Relaxed structures from a DFT study of interstitial O near the interface of Al2SiO5 on GaN(0001)

They can include metastable forms and reference structures, such as a clean host or a free molecule. Learned potentials proposed many of the starting structures, and made any amorphous part.

A periodic cell (Al30Ga75H4N75O77Si15, charge +1, net moment 1 μB), relaxed in r2SCAN:
276
Lattice="11.4785 0 0 -0.4415 11.47 0 0.5053 -0.5656 23.5528" pbc="T T T"
N 3.583 0.966 0.029
N 0.473 1.665 0.046
N 8.196 5.483 0.049
N 10.235 7.84 0.041
N 7.23 8.585 0.015
N 0.98 10.15 0.033
N 2.715 3.979 0.072
N 9.383 10.867 0.064
Ga 3.319 7.761 0.157
Ga 8.459 0.712 0.496
Ga 5.408 1.439 0.503
Ga 7.601 3.701 0.548
Ga 10.692 3 0.639
Ga 4.535 4.315 0.624
Ga 1.437 5.301 0.639
Ga 9.946 5.983 0.623
Ga 6.928 6.784 0.638
Ga 5.829 9.791 0.565
Ga 2.785 10.628 0.606
Ga 2.228 2.209 0.693
Ga 0.479 8.385 0.678
Ga 8.915 9.095 0.713
Ga -0.343 11.397 0.72
N 4.48 6.608 0.943
N 8.471 0.682 2.476
N 5.403 1.424 2.48
N 7.609 3.73 2.51
N 5.828 9.855 2.528
N 2.282 2.208 2.612
N 10.698 2.988 2.584
N 4.523 4.424 2.564
N 1.456 5.327 2.583
N 9.852 6.039 2.571
N 6.788 6.802 2.566
N 0.536 8.357 2.596
N 8.937 9.107 2.627
N 2.739 10.647 2.56
N -0.353 11.389 2.634
O 3.503 7.703 2.89
Ga 4.931 6.307 2.983
Ga 6.723 0.175 3.177
Ga 3.639 0.955 3.211
Ga 8.921 2.462 3.178
Ga 5.86 3.2 3.192
Ga 2.756 4 3.22
Ga 11.158 4.766 3.229
Ga 8.07 5.505 3.202
Ga 7.156 8.586 3.219
Ga 9.348 10.899 3.235
Ga 0.525 1.707 3.262
Ga 1.787 7.078 3.316
Ga 10.247 7.823 3.25
Ga 4.074 9.453 3.267
Ga 0.99 10.137 3.261
N 4.939 6.302 5.038
N 6.722 0.185 5.133
N 8.928 2.464 5.13
N 5.842 3.229 5.134
N 8.053 5.522 5.145
N 3.627 0.946 5.162
N 0.538 1.701 5.202
N 2.738 4 5.162
N 11.145 4.762 5.166
N 1.835 7.068 5.229
N 10.259 7.836 5.187
N 7.151 8.599 5.159
N 4.071 9.394 5.195
N 0.984 10.13 5.199
N 9.363 10.892 5.175
Ga 4.518 4.537 5.746
Ga 6.685 6.795 5.742
Ga 11.567 -0.081 5.848
Ga 8.483 0.694 5.803
Ga 5.392 1.458 5.792
Ga 2.309 2.221 5.828
Ga 10.686 2.981 5.801
Ga 7.604 3.736 5.779
Ga 1.426 5.271 5.829
Ga 9.817 6.041 5.793
Ga 3.649 7.57 5.765
Ga 8.916 9.103 5.811
Ga 5.838 9.878 5.819
Ga 0.538 8.359 5.866
Ga 2.743 10.642 5.858
N 8.494 0.692 7.748
N 5.378 1.465 7.733
N 10.693 2.982 7.746
N 7.601 3.736 7.725
N 4.501 4.521 7.707
N 9.829 6.044 7.729
N 6.696 6.799 7.7
N 3.643 7.568 7.724
N 11.56 -0.089 7.807
N 2.302 2.21 7.79
N 1.43 5.277 7.763
N 0.559 8.369 7.806
N 8.926 9.097 7.758
N 5.827 9.875 7.76
N 2.738 10.625 7.808
Ga 8.043 5.541 8.309
Ga 6.714 0.204 8.359
Ga 3.638 0.931 8.427
Ga 0.519 1.704 8.408
Ga 8.933 2.477 8.385
Ga 5.816 3.257 8.36
Ga 2.756 4.012 8.398
Ga 11.146 4.764 8.375
Ga 4.939 6.288 8.395
Ga 1.892 7.066 8.395
Ga 10.267 7.828 8.385
Ga 7.149 8.577 8.366
Ga 4.065 9.328 8.429
Ga 9.342 10.871 8.439
Ga 0.982 10.147 8.498
N 8.067 5.553 10.235
N 6.705 0.231 10.278
N 8.942 2.493 10.343
N 5.807 3.27 10.307
N 11.161 4.758 10.322
N 1.895 7.059 10.329
N 10.302 7.816 10.32
N 7.139 8.568 10.303
N 3.633 0.921 10.391
N 0.497 1.696 10.369
N 2.739 4.009 10.365
N 4.933 6.264 10.354
N 4.064 9.302 10.382
N 9.302 10.859 10.416
N 0.973 10.174 10.507
Ga 5.398 1.473 10.942
Ga 2.282 2.211 10.894
Ga 7.59 3.799 10.853
Ga 9.822 6.042 10.865
Ga 6.71 6.781 10.891
Ga 5.84 9.884 10.896
Ga 8.433 0.716 10.972
Ga 10.691 3.009 10.987
Ga 4.497 4.514 11.046
Ga 1.43 5.304 10.963
Ga 0.58 8.323 10.957
Ga 8.9 9.02 11.018
Ga 11.479 -0.061 11.06
Ga 3.639 7.526 11.117
Ga 2.813 10.597 11.121
H 9.001 8.658 12.498
O 6.016 10.333 12.608
O 7.563 3.835 12.702
O 9.782 5.678 12.71
O 6.827 6.41 12.678
O 8.34 1.087 12.841
O 5.448 1.819 12.802
O 2.23 2.093 12.757
O 0.972 8.182 12.77
O 11.081 0.375 12.911
O 11.094 3.161 12.892
O 4.159 4.167 12.915
O 1.181 5.462 12.866
O 3.575 7.08 12.898
O 3.309 10.463 12.888
Al 7.104 2.266 13.412
Al 0.609 1.782 13.517
Al 11.135 4.838 13.488
Al 8.177 5.431 13.51
Al 3.862 2.249 13.605
Al 2.146 6.674 13.785
Al 9.5 0.184 13.886
O 8.135 10.096 14.032
Si 6.448 10.081 14.101
Si 0.552 8.833 14.193
Al 6.339 7.054 14.278
Si 4.276 4.775 14.444
O 1.327 10.225 14.44
Si 2.867 10.813 14.38
O 10.492 8.887 14.483
O 8.116 7.036 14.62
O 5.935 8.659 14.646
O 3.457 0.911 14.668
O 8.739 4.478 14.885
O 5.556 5.608 14.854
Al 8.831 8.63 14.851
O 7.096 2.418 15.083
O 4.086 3.263 15.139
O 2.942 5.518 15.095
O 1.157 7.555 15.096
O 6.468 -0.265 15.152
O 0.776 1.729 15.192
O 11.184 5.25 15.269
O 9.727 0.751 15.467
O 3.545 10.282 15.841
Si 9.751 4.758 16.031
Al 0.09 6.755 16.426
O 8.639 9.199 16.439
Al 5.595 -0.37 16.631
Al 1.048 0.813 16.564
Si 6.659 2.447 16.575
Al 3.611 2.391 16.732
O 5.295 1.524 16.843
O 10.097 3.372 16.864
O 1.764 3.502 16.948
Al 2.765 5.028 16.936
O 0.742 10.567 16.872
Al 9.488 1.386 16.999
O 9.685 6.114 16.961
O 6.593 3.896 17.238
O 2.671 0.973 17.306
O 1.462 6.171 17.406
O 11.161 8.129 17.434
Al 2.646 10.641 17.389
O 7.769 1.609 17.515
Al 11.714 3.236 17.695
O 3.987 3.885 17.749
O 3.907 6.644 17.665
O 6.525 10.103 17.748
O 6.699 6.771 17.802
Si 8.145 9.692 17.838
O 11.3 1.388 17.878
Si 0.382 9.421 17.977
O 9.354 -0.285 18.235
Al 8.439 6.736 18.237
O 2.022 9.062 18.195
O 4.207 10.803 18.207
Al 2.411 7.331 18.392
Si 5.294 6.899 18.544
Al 5.533 4.065 18.601
O 8.433 8.443 18.848
Al 10.745 0.148 19.238
O 11.33 4.089 19.169
Al 5.452 10.092 19.203
O 11.24 10.193 19.218
O 8.832 5.302 19.275
Al 7.548 1.709 19.36
O 9.169 2.532 19.437
O 4.933 8.297 19.352
O 6.196 2.788 19.631
O 5.301 5.575 19.585
Si 9.764 4.076 19.65
O 7.101 0.06 19.94
O 2.186 6.933 20.008
O 10.691 0.888 20.897
O 5.343 10.044 21.064
O 1.765 -0.381 21.289
O 7.679 1.929 21.323
O 1.432 2.545 21.289
O 10.128 3.799 21.284
O 2.319 4.707 21.3
O 9.382 7.264 21.274
O 6.334 7.465 21.336
O 2.905 8.994 21.347
O 8.034 9.834 21.33
O 4.623 2.613 21.419
O 0.321 6.034 21.412
Al 4.61 8.439 21.382
O 0.229 8.633 21.442
Al 9.446 2.119 21.526
Si 6.263 2.899 21.485
Al 0.465 4.198 21.538
O 6.74 4.439 21.459
Al 5.691 5.823 21.453
Si 2.3 6.331 21.472
Si 6.76 10.796 21.468
Al 0.839 0.975 21.742
O 4.028 6.641 21.714
Al 7.925 8.116 21.658
Al 3.057 3.192 21.778
Si 10.862 7.305 21.84
Si 1.514 9.584 21.806
H 4.042 0.391 22.561
H 8.664 4.94 22.583
H 9.893 10.23 22.598
N 7.188 -0.384 23.252
N 2.106 6.551 23.317
N 9.483 1.908 23.42
N 6.362 2.615 23.393
N 4.595 8.856 23.435
N 11.735 4.154 23.491
N 5.768 5.498 23.496

A periodic cell (Al30Ga75H4N75O77Si15), relaxed in r2SCAN:
276
Lattice="11.4785 0 0 -0.4415 11.47 0 0.5053 -0.5656 23.5528" pbc="T T T"
N 3.583 0.935 0.028
Ga 3.652 7.503 0.047
N 7.218 8.59 0.028
N 1.001 10.134 0.024
N 0.465 1.664 0.066
N 2.691 3.986 0.091
N 8.076 5.547 0.084
N 10.278 7.843 0.054
N 9.38 10.863 0.076
Ga 8.457 0.72 0.494
Ga 5.387 1.498 0.488
Ga 5.827 9.817 0.541
Ga 10.686 3.012 0.645
Ga 7.573 3.73 0.554
Ga 4.512 4.535 0.577
Ga 1.426 5.33 0.64
Ga 9.873 6.003 0.612
Ga 6.663 6.805 0.598
Ga 0.586 8.332 0.643
Ga 2.824 10.55 0.574
Ga 2.24 2.208 0.691
Ga 8.918 9.07 0.713
Ga -0.329 11.374 0.716
O 3.848 6.981 1.802
N 8.47 0.683 2.478
N 5.397 1.429 2.473
N 7.598 3.73 2.522
N 5.829 9.873 2.517
N 2.744 10.642 2.544
N 2.282 2.21 2.616
N 10.686 2.979 2.593
N 4.529 4.457 2.565
N 1.419 5.318 2.6
N 9.821 6.036 2.573
N 6.708 6.794 2.572
N 0.532 8.338 2.583
N 8.919 9.095 2.632
N -0.351 11.374 2.635
N 3.537 7.636 3.075
Ga 6.717 0.178 3.164
Ga 3.633 0.945 3.193
Ga 8.91 2.46 3.176
Ga 5.839 3.198 3.174
Ga 2.753 4.014 3.202
Ga 11.135 4.761 3.223
Ga 8.044 5.518 3.182
Ga 10.244 7.82 3.232
Ga 7.129 8.578 3.204
Ga 1 10.113 3.241
Ga 9.343 10.889 3.223
Ga 0.524 1.699 3.25
Ga 4.994 6.214 3.256
Ga 4.081 9.444 3.259
Ga 1.756 7.06 3.364
N 6.718 0.169 5.132
N 8.92 2.454 5.135
N 5.834 3.209 5.136
N 8.049 5.516 5.145
N 3.622 0.93 5.158
N 0.532 1.689 5.199
N 2.738 3.99 5.168
N 11.136 4.748 5.171
N 4.968 6.248 5.213
N 10.253 7.827 5.183
N 7.141 8.581 5.162
N 4.062 9.378 5.212
N 0.98 10.114 5.194
N 9.357 10.882 5.171
N 1.812 7.051 5.289
Ga 11.564 -0.094 5.834
Ga 8.477 0.682 5.796
Ga 5.388 1.438 5.784
Ga 2.304 2.207 5.816
Ga 10.679 2.968 5.794
Ga 7.595 3.728 5.773
Ga 4.509 4.478 5.808
Ga 1.416 5.248 5.84
Ga 9.814 6.031 5.785
Ga 6.719 6.787 5.802
Ga 3.638 7.553 5.792
Ga 8.909 9.093 5.8
Ga 5.83 9.861 5.818
Ga 0.523 8.352 5.877
Ga 2.737 10.628 5.853
N 8.491 0.679 7.748
N 5.376 1.45 7.734
N 10.69 2.969 7.746
N 7.597 3.725 7.729
N 9.828 6.033 7.731
N 6.708 6.79 7.747
N 11.557 -0.101 7.803
N 2.298 2.195 7.789
N 4.496 4.492 7.756
N 1.428 5.257 7.78
N 3.64 7.554 7.752
N 0.552 8.361 7.822
N 8.923 9.087 7.757
N 5.825 9.861 7.767
N 2.734 10.613 7.812
Ga 8.051 5.524 8.324
Ga 6.712 0.189 8.354
Ga 3.635 0.918 8.424
Ga 0.516 1.69 8.402
Ga 8.93 2.464 8.38
Ga 5.821 3.234 8.375
Ga 2.746 3.99 8.415
Ga 11.141 4.75 8.377
Ga 4.939 6.272 8.406
Ga 1.885 7.051 8.398
Ga 10.261 7.817 8.386
Ga 7.152 8.572 8.38
Ga 4.061 9.317 8.433
Ga 9.341 10.859 8.433
Ga 0.979 10.139 8.498
N 8.071 5.539 10.249
N 6.705 0.219 10.276
N 8.944 2.48 10.341
N 5.813 3.254 10.321
N 11.159 4.746 10.326
N 1.894 7.045 10.334
N 10.299 7.805 10.323
N 7.14 8.559 10.316
N 3.634 0.91 10.392
N 0.497 1.684 10.368
N 2.737 3.994 10.38
N 4.934 6.251 10.368
N 4.062 9.291 10.389
N 9.303 10.845 10.417
N 0.973 10.165 10.51
Ga 5.399 1.457 10.947
Ga 2.281 2.196 10.897
Ga 7.595 3.785 10.86
Ga 9.825 6.032 10.871
Ga 6.712 6.769 10.899
Ga 5.837 9.873 10.896
Ga 8.433 0.704 10.967
Ga 10.692 2.996 10.988
Ga 4.499 4.5 11.05
Ga 1.428 5.292 10.967
Ga 0.58 8.313 10.953
Ga 8.901 9.009 11.026
Ga 11.48 -0.071 11.06
Ga 3.638 7.514 11.121
Ga 2.812 10.586 11.123
H 9 8.63 12.502
O 6.013 10.332 12.604
O 7.57 3.827 12.709
O 9.787 5.671 12.717
O 6.832 6.403 12.687
O 8.344 1.081 12.834
O 5.451 1.81 12.806
O 2.232 2.084 12.759
O 0.982 8.176 12.762
O 11.086 0.37 12.911
O 11.096 3.152 12.894
O 4.163 4.16 12.919
O 1.184 5.451 12.869
O 3.578 7.072 12.903
O 3.315 10.459 12.889
Al 7.108 2.256 13.41
Al 0.612 1.775 13.523
Al 11.139 4.829 13.493
Al 8.183 5.427 13.515
Al 3.864 2.243 13.606
Al 2.15 6.661 13.789
Al 9.504 0.185 13.885
O 8.142 10.096 14.012
Si 6.455 10.081 14.092
Si 0.561 8.826 14.184
Al 6.349 7.05 14.289
Si 4.279 4.77 14.448
O 1.338 10.213 14.44
Si 2.874 10.808 14.382
O 10.5 8.885 14.459
O 8.125 7.039 14.621
O 5.945 8.659 14.641
O 3.461 0.906 14.666
Al 8.842 8.633 14.836
O 8.74 4.484 14.896
O 5.558 5.606 14.858
O 6.478 -0.261 15.136
O 7.123 2.412 15.078
O 4.095 3.256 15.136
O 2.943 5.507 15.097
O 1.16 7.548 15.086
O 0.79 1.733 15.194
O 11.189 5.248 15.266
O 9.73 0.766 15.459
O 3.561 10.283 15.838
Si 9.76 4.764 16.037
Al 0.091 6.763 16.426
O 8.657 9.233 16.412
Al 5.623 -0.369 16.627
Al 1.078 0.859 16.59
Si 6.691 2.45 16.572
Al 3.66 2.389 16.733
O 5.326 1.526 16.829
O 10.101 3.381 16.872
Al 2.76 5.029 16.948
O 0.763 10.608 16.873
Al 9.506 1.377 17.004
O 1.743 3.518 16.977
O 9.703 6.13 16.956
O 6.612 3.902 17.219
O 2.706 0.994 17.314
O 1.464 6.185 17.396
O 11.171 8.164 17.396
Al 2.669 10.655 17.388
O 7.792 1.615 17.515
Al 11.7 3.261 17.733
O 4.001 3.886 17.731
O 3.902 6.639 17.665
O 6.716 6.817 17.732
O 6.546 10.13 17.718
Si 8.164 9.714 17.815
O 11.311 1.408 17.895
Si 0.397 9.444 17.961
O 9.382 -0.269 18.216
Al 8.44 6.76 18.224
O 2.036 9.078 18.169
O 4.231 10.82 18.198
Al 2.411 7.344 18.392
Si 5.318 6.915 18.503
Al 5.552 4.057 18.585
O 8.453 8.468 18.821
O 11.305 4.113 19.195
Al 5.481 10.102 19.189
O 11.251 10.202 19.208
Al 10.755 0.155 19.254
O 8.825 5.335 19.265
O 4.959 8.322 19.288
Al 7.541 1.716 19.367
O 9.145 2.563 19.46
O 5.371 5.581 19.518
O 6.168 2.759 19.603
Si 9.739 4.107 19.679
O 7.138 0.052 19.916
O 2.057 6.973 19.989
O 10.674 0.906 20.902
O 5.357 10.061 21.044
O 2.316 4.718 21.248
O 1.73 -0.366 21.296
O 7.65 1.913 21.334
O 1.411 2.565 21.317
O 10.099 3.822 21.307
O 9.387 7.296 21.289
O 6.364 7.481 21.271
O 2.918 9.062 21.296
O 8.045 9.851 21.345
O 4.616 2.671 21.414
O 6.806 4.435 21.373
Al 5.734 5.824 21.398
O 0.288 6.028 21.43
Si 2.349 6.345 21.427
Al 4.609 8.459 21.365
O 0.233 8.643 21.442
Al 9.421 2.14 21.536
Si 6.258 2.925 21.504
O 4.033 6.684 21.466
Si 6.771 10.816 21.465
Al 0.449 4.224 21.557
Al 7.925 8.131 21.68
Al 0.821 0.992 21.766
Al 3.043 3.223 21.795
Si 10.871 7.314 21.85
Si 1.519 9.595 21.796
H 4.036 0.37 22.56
H 8.54 4.984 22.616
H 9.889 10.221 22.61
N 7.178 -0.345 23.246
N 5.541 5.638 23.325
N 2.261 6.53 23.272
N 9.466 1.93 23.429
N 6.322 2.695 23.405
N 4.629 8.769 23.401
N 11.701 4.179 23.511

A periodic cell (Al30Ga75H4N75O77Si15, charge -1, net moment 1 μB), relaxed in r2SCAN:
276
Lattice="11.4785 0 0 -0.4415 11.47 0 0.5053 -0.5656 23.5528" pbc="T T T"
N 11.2 4.768 0.002
N 4.998 6.286 0.007
N 4.093 9.299 -0.001
N 1.008 10.177 0.041
N 3.596 0.926 0.053
N 0.464 1.683 0.077
N 2.704 3.948 0.138
N 8.093 5.541 0.097
N 10.274 7.822 0.102
N 7.21 8.625 0.084
N 9.382 10.861 0.093
Ga 8.458 0.694 0.524
Ga 5.385 1.511 0.511
Ga 7.575 3.732 0.561
Ga 4.513 4.523 0.61
Ga 9.882 6.032 0.644
Ga 6.732 6.826 0.64
Ga 0.623 8.313 0.591
Ga 5.837 9.851 0.595
Ga 2.795 10.567 0.638
Ga 2.246 2.174 0.709
Ga 10.679 3.013 0.665
O 2.006 6.924 0.652
Ga 3.77 7.539 0.722
Ga 8.952 9.05 0.708
Ga -0.329 11.382 0.719
Ga 1.412 5.17 0.806
N 8.475 0.679 2.506
N 5.402 1.45 2.499
N 7.605 3.737 2.536
N 2.303 2.177 2.642
N 10.689 2.971 2.617
N 4.519 4.5 2.59
N 9.841 6.028 2.614
N 6.749 6.802 2.607
N 0.571 8.345 2.608
N 8.954 9.095 2.65
N 5.855 9.891 2.563
N 2.769 10.614 2.597
N -0.339 11.38 2.648
N 1.42 5.216 2.735
N 3.708 7.579 2.683
Ga 6.724 0.191 3.192
Ga 3.653 0.919 3.222
Ga 8.914 2.458 3.187
Ga 5.845 3.227 3.185
Ga 8.066 5.522 3.205
Ga 4.994 6.272 3.244
Ga 1.901 7.055 3.19
Ga 10.297 7.821 3.233
Ga 7.173 8.594 3.215
Ga 4.104 9.364 3.249
Ga 9.361 10.885 3.231
Ga 0.532 1.694 3.267
Ga 2.775 3.964 3.264
Ga 11.126 4.745 3.284
Ga 1.003 10.104 3.251
N 5.848 3.224 5.149
N 6.73 0.182 5.157
N 3.643 0.929 5.184
N 0.547 1.692 5.22
N 8.932 2.458 5.152
N 2.768 3.973 5.214
N 11.14 4.748 5.222
N 8.058 5.52 5.169
N 4.972 6.275 5.192
N 1.883 7.058 5.185
N 10.278 7.826 5.198
N 7.166 8.592 5.178
N 4.086 9.363 5.202
N 0.999 10.124 5.21
N 9.374 10.888 5.186
Ga 11.581 -0.095 5.844
Ga 8.494 0.685 5.808
Ga 5.403 1.451 5.799
Ga 2.319 2.198 5.841
Ga 10.692 2.966 5.817
Ga 7.611 3.733 5.785
Ga 4.531 4.499 5.812
Ga 1.445 5.273 5.8
Ga 9.824 6.041 5.8
Ga 6.729 6.801 5.797
Ga 3.65 7.562 5.803
Ga 0.572 8.334 5.827
Ga 8.938 9.097 5.804
Ga 5.848 9.867 5.817
Ga 2.76 10.621 5.847
N 5.391 1.46 7.749
N 7.611 3.731 7.742
N 9.837 6.04 7.745
N 6.719 6.799 7.747
N 11.572 -0.098 7.815
N 8.505 0.686 7.762
N 2.311 2.198 7.81
N 10.703 2.97 7.768
N 4.517 4.507 7.76
N 1.445 5.273 7.757
N 3.656 7.562 7.757
N 0.577 8.357 7.793
N 8.939 9.096 7.764
N 5.84 9.87 7.771
N 2.755 10.616 7.811
Ga 8.06 5.533 8.328
Ga 6.727 0.196 8.364
Ga 3.65 0.921 8.429
Ga 0.529 1.69 8.415
Ga 8.942 2.469 8.395
Ga 5.835 3.244 8.382
Ga 2.759 4.004 8.402
Ga 11.161 4.76 8.365
Ga 4.955 6.284 8.413
Ga 1.899 7.057 8.392
Ga 10.282 7.826 8.372
Ga 7.168 8.581 8.381
Ga 4.08 9.325 8.435
Ga 9.355 10.866 8.443
Ga 0.996 10.136 8.482
N 6.719 0.228 10.288
N 5.824 3.262 10.326
N 11.173 4.756 10.32
N 8.078 5.548 10.254
N 1.905 7.055 10.325
N 10.309 7.816 10.311
N 7.153 8.57 10.32
N 3.646 0.918 10.396
N 0.508 1.69 10.38
N 8.952 2.488 10.356
N 2.748 4.007 10.371
N 4.948 6.262 10.372
N 4.078 9.301 10.388
N 9.313 10.857 10.425
N 0.985 10.175 10.501
Ga 2.295 2.208 10.893
Ga 7.605 3.795 10.867
Ga 9.836 6.043 10.861
Ga 6.724 6.782 10.905
Ga 0.587 8.322 10.936
Ga 5.85 9.883 10.909
Ga 8.445 0.712 10.99
Ga 5.41 1.465 10.953
Ga 10.703 3.007 10.985
Ga 4.51 4.509 11.044
Ga 1.44 5.303 10.958
Ga 8.916 9.018 11.028
Ga 11.489 -0.066 11.069
Ga 3.646 7.527 11.114
Ga 2.823 10.594 11.12
H 9.027 8.651 12.505
O 6.038 10.339 12.617
O 7.572 3.842 12.713
O 9.792 5.679 12.709
O 6.849 6.429 12.694
O 0.954 8.179 12.739
O 5.46 1.815 12.81
O 2.239 2.108 12.755
O 11.082 0.382 12.919
O 8.352 1.098 12.857
O 11.101 3.163 12.888
O 4.186 4.163 12.908
O 1.192 5.459 12.857
O 3.575 7.097 12.893
O 3.354 10.475 12.876
Al 7.111 2.274 13.424
Al 0.619 1.786 13.512
Al 11.147 4.84 13.479
Al 8.191 5.444 13.516
Al 3.873 2.251 13.609
Al 2.16 6.663 13.784
Al 9.508 0.204 13.923
O 8.151 10.108 14.028
Si 6.466 10.091 14.112
Si 0.56 8.838 14.163
Al 6.371 7.065 14.306
Si 4.302 4.772 14.435
O 1.353 10.222 14.377
Si 2.89 10.814 14.366
O 10.505 8.915 14.472
O 8.146 7.066 14.629
O 3.453 0.913 14.653
O 5.948 8.668 14.654
O 5.58 5.609 14.843
O 8.711 4.506 14.905
Al 8.853 8.66 14.876
O 7.08 2.433 15.089
O 4.098 3.267 15.137
O 2.96 5.509 15.055
O 1.159 7.56 15.058
O 6.486 -0.257 15.162
O 0.776 1.726 15.181
O 11.174 5.252 15.243
O 9.708 0.771 15.507
O 3.567 10.286 15.82
Si 9.753 4.757 16.033
Al 0.082 6.754 16.403
O 8.656 9.284 16.438
Al 1.033 0.808 16.557
Si 6.64 2.451 16.584
Al 5.641 -0.359 16.663
Al 3.599 2.398 16.744
O 5.274 1.528 16.832
O 10.107 3.352 16.811
O 0.757 10.561 16.784
O 1.773 3.497 16.915
Al 2.787 5.014 16.907
O 9.725 6.105 16.976
Al 9.471 1.412 17.054
O 6.57 3.898 17.239
O 2.66 0.977 17.297
O 1.513 6.197 17.268
O 11.175 8.146 17.386
Al 2.667 10.666 17.358
O 7.725 1.59 17.515
O 3.998 6.623 17.522
Al 11.715 3.22 17.665
O 3.981 3.88 17.76
O 6.775 6.751 17.75
O 6.54 10.141 17.769
O 11.31 1.382 17.863
Si 0.406 9.438 17.917
Si 8.157 9.715 17.859
O 2.053 9.081 18.106
Al 2.514 7.372 18.181
O 4.213 10.822 18.2
O 9.35 -0.264 18.283
Al 8.479 6.717 18.292
Si 5.355 6.905 18.473
Al 5.529 4.094 18.617
O 8.461 8.449 18.831
O 11.32 4.034 19.122
O 11.308 10.255 19.141
O 4.974 8.309 19.197
Al 5.425 10.063 19.221
Al 10.759 0.164 19.262
O 9.169 2.518 19.35
O 8.831 5.268 19.296
Al 7.54 1.741 19.386
O 5.33 5.617 19.547
O 6.197 2.836 19.657
Si 9.794 4.062 19.698
O 2.188 6.789 19.706
O 7.032 0.107 19.974
O 10.703 0.869 20.926
O 11.19 5.808 21.095
O 5.328 10.026 21.093
Si 2.453 6.461 21.205
O 2.932 9.093 21.242
O 1.813 -0.323 21.327
O 7.668 1.995 21.34
O 1.42 2.626 21.337
O 10.109 3.64 21.303
O 0.107 8.837 21.349
O 8.011 9.905 21.348
O 4.588 2.806 21.417
O 2.236 4.854 21.449
O 6.333 7.542 21.374
O 9.439 7.492 21.41
Si 6.245 2.993 21.507
O 6.722 4.53 21.499
Al 5.67 5.913 21.528
Si 6.72 10.827 21.486
Al 9.432 2.044 21.595
Al 0.392 4.277 21.599
O 4.02 6.712 21.585
Al 4.576 8.475 21.611
Al 7.939 8.183 21.727
Al 0.869 1.02 21.762
Al 3.011 3.313 21.841
Si 11.021 7.27 21.815
Si 1.509 9.591 21.789
N 1.373 7.223 22.247
H 4.02 0.337 22.587
H 8.586 5.008 22.628
H 9.916 10.2 22.628
N 7.158 -0.333 23.273
N 6.314 2.706 23.419
N 9.457 1.904 23.48
